Computed values

Q: What does r²SCAN+rVV10 give for Rb2NpS2Cl2 in I4/mmm?
A: The calculated direct band gap is 1.33 eV.